{"formula": "C4H12Br4CuN2", "sg": "C2/c", "case": "at 9 GPa", "xc": "r2SCAN+D3(BJ)", "frequency of the lowest Γ-point optical mode (negative values denote imaginary frequencies) [cm-1]": 44.56}
{"formula": "Ce2Pt4ZnAl3", "sg": "#115", "xc": "PET-OMat-S (machine-learned potential)", "frequency of the lowest Γ-point optical mode (negative values denote imaginary frequencies) [cm-1]": 50.42}
{"formula": "In3Al2N2Sb3", "sg": "#160", "xc": "MACE-MPA-0 (machine-learned potential)", "frequency of the lowest Γ-point optical mode (negative values denote imaginary frequencies) [cm-1]": 26.27}
{"formula": "Ga5In2P4Sb3", "sg": "#160", "xc": "MACE-MPA-0 (machine-learned potential)", "frequency of the lowest Γ-point optical mode (negative values denote imaginary frequencies) [cm-1]": 22.26}
{"formula": "Ca4Zr3O10", "sg": "#139", "xc": "DFT-PBEsol", "frequency of the lowest Γ-point optical mode (negative values denote imaginary frequencies) [cm-1]": -171.3, "photon energy at which the absorption coefficient reaches 10 μm⁻¹ [eV]": 4.194, "spectral reflectance at 589 nm [%]": 14.56, "real part of the complex refractive index at 589 nm": 2.234, "Im(ñ) at 589 nm": 0.000, "real part of the complex refractive index at 193 nm": 1.918}
{"formula": "LuScO3", "sg": "R3m", "xc": "DFT-PBEsol", "frequency of the lowest Γ-point optical mode (negative values denote imaginary frequencies) [cm-1]": 117.1}
{"formula": "C10H8Cl2F2N2Pt", "sg": "P-1", "case": "at 1 GPa", "xc": "r2SCAN+D3(BJ)", "frequency of the lowest Γ-point optical mode (negative values denote imaginary frequencies) [cm-1]": 66.82}
{"formula": "TaCrPt6", "sg": "#187", "xc": "MACE-MPA-0 (machine-learned potential)", "frequency of the lowest Γ-point optical mode (negative values denote imaginary frequencies) [cm-1]": 55.65}
{"formula": "Sr3PtAl2InSb2", "sg": "Amm2", "xc": "PET-OMAD-S (machine-learned potential)", "frequency of the lowest Γ-point optical mode (negative values denote imaginary frequencies) [cm-1]": 54.43}
{"formula": "Cu3Pb3Se5Te", "sg": "#156", "xc": "SevenNet-l3i5 (machine-learned potential)", "frequency of the lowest Γ-point optical mode (negative values denote imaginary frequencies) [cm-1]": -47.11}
{"formula": "Hf9Cd3CN2", "sg": "#164", "xc": "SevenNet-0 (machine-learned potential)", "frequency of the lowest Γ-point optical mode (negative values denote imaginary frequencies) [cm-1]": 38.17}
{"formula": "RbAlBiH", "sg": "#156", "xc": "DFT-PBEsol", "frequency of the lowest Γ-point optical mode (negative values denote imaginary frequencies) [cm-1]": 67.08}
{"formula": "Ti2CoPtSi2", "sg": "#160", "xc": "PET-OMat-S (machine-learned potential)", "frequency of the lowest Γ-point optical mode (negative values denote imaginary frequencies) [cm-1]": 79.66}
{"formula": "OsPt4Ni3", "sg": "#139", "xc": "DFT-PBEsol", "frequency of the lowest Γ-point optical mode (negative values denote imaginary frequencies) [cm-1]": 86.66}
{"formula": "AlNbO4", "sg": "Cmcm", "xc": "DFT-PBEsol", "frequency of the lowest Γ-point optical mode (negative values denote imaginary frequencies) [cm-1]": 139.7}
{"formula": "ScMnPb", "sg": "Pnma", "xc": "PET-OMat-S (machine-learned potential)", "frequency of the lowest Γ-point optical mode (negative values denote imaginary frequencies) [cm-1]": 46.84}
{"formula": "C20H18F2N2O4", "sg": "#2", "case": "at 0.5 GPa", "xc": "r2SCAN+D3(BJ)", "frequency of the lowest Γ-point optical mode (negative values denote imaginary frequencies) [cm-1]": 47.18}
{"formula": "Ba2GaBi2", "sg": "Cmc21", "xc": "PET-MAD-S 1.6 (machine-learned potential)", "frequency of the lowest Γ-point optical mode (negative values denote imaginary frequencies) [cm-1]": 22.62}
{"formula": "CO2", "sg": "#205", "case": "at 2 GPa", "xc": "r2SCAN+D3(BJ)", "frequency of the lowest Γ-point optical mode (negative values denote imaginary frequencies) [cm-1]": 96.76}
{"formula": "Rb5RhTeO2", "sg": "#123", "xc": "SevenNet-l3i5+D3(BJ) (machine-learned potential)", "frequency of the lowest Γ-point optical mode (negative values denote imaginary frequencies) [cm-1]": 31.70}
{"formula": "MnTiF6", "sg": "#225", "xc": "WC", "frequency of the lowest Γ-point optical mode (negative values denote imaginary frequencies) [cm-1]": -38.48}
{"formula": "MoCo5", "sg": "#65", "xc": "MACE-MPA-0 (machine-learned potential)", "frequency of the lowest Γ-point optical mode (negative values denote imaginary frequencies) [cm-1]": 126.8}
{"formula": "C2H9N5S7", "sg": "#2", "xc": "rVV10", "frequency of the lowest Γ-point optical mode (negative values denote imaginary frequencies) [cm-1]": 32.84}
{"formula": "CdBiO2F", "sg": "P21/m", "xc": "SevenNet-0+D3(BJ) (machine-learned potential)", "frequency of the lowest Γ-point optical mode (negative values denote imaginary frequencies) [cm-1]": 39.52}
{"formula": "fluorite-type NiSi2", "case": "+1.5% biaxial strain in the (001) plane, other dimensions held", "xc": "DFT-PBEsol", "frequency of the lowest Γ-point optical mode (negative values denote imaginary frequencies) [cm-1]": 290.8}
{"formula": "CH2ClI", "sg": "#33", "xc": "rVV10", "frequency of the lowest Γ-point optical mode (negative values denote imaginary frequencies) [cm-1]": 14.68}
{"formula": "Ba6TiO8", "sg": "Fm-3m", "xc": "DFT-PBEsol", "frequency of the lowest Γ-point optical mode (negative values denote imaginary frequencies) [cm-1]": 11.80}
{"formula": "coronene (C24H12)", "case": "at 3 GPa", "xc": "rVV10", "frequency of the lowest Γ-point optical mode (negative values denote imaginary frequencies) [cm-1]": 56.05}
{"formula": "Au3Ag2Zn", "sg": "#65", "xc": "PET-MAD-S 1.6 (machine-learned potential)", "frequency of the lowest Γ-point optical mode (negative values denote imaginary frequencies) [cm-1]": 44.69}
{"formula": "wurtzite MgO", "sg": "#186", "lab value": "MgO (Fm-3m): refractive index = 1.7366 (at 589 nm, isotropic); MgO (phase not stated): electronic permittivity = 2.95 (square of refractive index, labelled sodium D line)", "xc": "DFT-PBEsol", "frequency of the lowest Γ-point optical mode (negative values denote imaginary frequencies) [cm-1]": 191.9, "mean high-frequency relative permittivity": 3.010, "direction-averaged n(0)": 1.735, "birefringence n∥ − n⊥ relative to the optic axis": 0.032}
{"formula": "TlLuTe2", "sg": "#194", "xc": "BEEF-vdW", "frequency of the lowest Γ-point optical mode (negative values denote imaginary frequencies) [cm-1]": 31.67}
{"formula": "Li4BaAs2", "sg": "#166", "xc": "SevenNet-l3i5 (machine-learned potential)", "frequency of the lowest Γ-point optical mode (negative values denote imaginary frequencies) [cm-1]": 71.42}